With DFT-PBE, we obtain for SnSiGe2 (space group R3m) a near-Fermi-level density of states (DOS, window half-width ≈ 0.4 eV) of 0.087 states/eV per atom.
Calculations on the neutral Vac(Ti) defect in VTiO4 (space group #65) (under +1% of biaxial strain in the (001) plane ({001} on the underlying tetragonal axes), 24-atom cell) with DFT (LDA) yield a near-Fermi-level density of states (DOS, window half-width ≈ 0.4 eV) of 0.067 states/eV per atom, a total magnetic moment per cell of 0.000 Bohr magnetons and a largest local spin magnetic moment μ_spin of 0.000 Bohr magnetons.
With rVV10, we obtain for Ga substituting for Sn in alpha-SnO (space group P4/nmm) (under -0.75% of biaxial strain in the (001) plane, 1 in 16) a near-Fermi-level density of states (DOS, window half-width ≈ 0.4 eV) of 0.096 states/eV per atom.
With DFT-r2SCAN, we obtain for Co2Hf2Mg3Ba2 (space group #10) a near-Fermi-level density of states (DOS, window half-width ≈ 0.4 eV) of 0.767 states/eV per atom.